Computed values

PET-OMat-S (machine-learned potential) gives KLuO₂ (space group No. 160) (remark: without LO-TO splitting) a top zone-centre optical mode of 485 1/cm.